First-principles data

crystal & case & functional & ¹⁷O A$_{iso}$ [MHz] & electron–nuclear dipolar coupling constant T for ¹⁷O (A∥ = A$_{iso}$ + 2T) [MHz] & ¹⁷O quadrupole coupling constant [MHz] & integrated spin magnetization in the atom's Voronoi volume [electrons] \\
\hline
α-alumina & Li$_{Al}$ defect, charge -1, spin 1/2, about C1 symmetry, nucleus: O with 3 Al at 1.80 to 1.86 Å and 1 Li at 2.23 Å, 2.69 Å from the atom with the most spin & PBEsol on HSE06 geometries & -1.15 & -5.54 & 3.49 & 0.033 \\